Simulation summary

| formula | symmetry | system | method | remark | result |
|---|---|---|---|---|---|
| Li4HgCdSn2S8 | P1 | (001) surface | HSE06, as a correction to r2SCAN+rVV10 | about 0.5 eV less on a face of like energy | EA (HSE06) 4.36 eV |
| ThHf2O6 | C2/c | (31-1) surface | HSE06, as a correction to r2SCAN | about 0.9 eV less on a face of like energy | EA (HSE06) 1.59 eV; ionization potential from the HSE06 hybrid functional 7.80 eV |